Calculated properties

Task: estimate the HSE06 on r2SCAN geometries (VASP) result for Sb on P's site at the intrinsic stacking fault on (111) in InP (indium monophosphide) (F-43m) (in the q = 0 charge state) (remark: not checked against measurements).
Answer: segregation energy at the site closest to the fault plane (negative = bound) -0.002 eV

Q: What does r2SCAN-D4//ωB97X-D3(BJ) give for the gas-phase dissociative ionization e⁻ + Si(SiH3)Cl3 → Si(SiH3)Cl2 + Cl⁺ + 2 e⁻ (remark: not checked against measurements)?
A: The thermodynamic energy threshold E_thr at 0 K is 17.52 eV.

Task: estimate the PBEsol ΔSCF on r2SCAN+rVV10 geometries result for a surface O atom (bonded to H and Si, and to Al of the adsorbate; 0.1 Å below the adsorbate-free surface's top heavy atom) beside the adsorbed product of the step O-AlMe(OiPr)* + H → O-Al(OiPr)(CH2)* + H2 (earlier: AlMe2(OiPr) monomer binds at O-H and loses Me as CH4) on (101) surface of α-cristobalite SiO2 with a single-silanol density of 4.9 nm⁻² (adsorbate coverage of 0.61 per nm²) (remark: its lab check passed, but had no case like this; the product may have lower forms).
Answer: binding energy Eb of the oxygen 1s level with respect to the vacuum level of the surface without adsorbates (calibrated to one measured line) 539.87 eV and O 1s core-level shift with respect to the substrate line 1.92 eV

Task: estimate the r2SCAN on HSE06 geometries result for the selenium–vacancy pair in Si (elemental silicon) (charge -1, spin 1/2, about Cs symmetry, nucleus: Si with 4 Si at 2.36 Å, 4.05 Å from the atom with the most spin, mean of 2 alike) (remark: sensitive to the k-mesh).
Answer: net unpaired spin inside the atomic Voronoi polyhedron 0.017 electrons

Q: What does HSE06 on r2SCAN geometries give for an O atom (bonded to 1 Ga and 3 Zn; 2.95 Å from the defect) at an O vacancy holding one H (charge +1; as H on metal; the missing O was bonded to 4 Zn; nearest metals Zn at 2.0 Å, Zn at 2.0 Å, Zn at 2.0 Å, Zn at 3.0 Å and Zn at 3.4 Å) in amorphous In-Ga-Zn oxide (In:Ga:Zn = 1:1:4) (remark: such values missed their lab check; a learned potential made the glass)?
A: The nuclear quadrupole coupling constant C_Q of ¹⁷O is 2.23 MHz.

Q: What does DFT-r2SCAN give for an O atom (bonded to 2 Ga and 2 Zn at 1.92 to 2.10 Å) in a-GaZnO (Ga:Zn = 5:1) (pristine, quenched model 1) (remark: such values missed their lab check; a learned potential made the glass; the sign means little, as η is near 1)?
A: The nuclear quadrupole coupling constant C_Q of ¹⁷O is -1.69 MHz and the electric-field-gradient (EFG) asymmetry η is 0.96.

Q: What does LAK give for Y5Ir3 (P63/mcm) (after r2SCAN structural relaxation) (remark: the structure isn't fully relaxed)?
A: The ρ₀λ product along a (constant mean free path approximation) is 36.4 ×10⁻¹⁶ Ω m², the ρλ along the c axis at constant λ is 24.8 ×10⁻¹⁶ Ω m² and the ρ·λ (constant-MFP model, with ρ taken as 3/Tr σ) is 31.5 ×10⁻¹⁶ Ω m².

Task: estimate the DFT-r2SCAN result for a silver-on-gallium substitution in InGaZnO4 (indium gallium zinc oxide) (P2/m) (ordered cations, ground-state configuration in each charge state) (remark: the supercell may bias an open shell's anisotropy; not checked against measurements).
Answer: lowest principal value of the elastic dipole tensor for q = -1, EF = E_VBM (positive = expansive) 5.5 eV, intermediate principal double-force moment of the defect (elastic dipole, positive = expansive), charge -1, Fermi level at the top of the valence band 10.7 eV and highest principal component of the elastic dipole tensor, P_max (charge state -1, Fermi level at the valence band maximum, positive for expansion of the host) 14.5 eV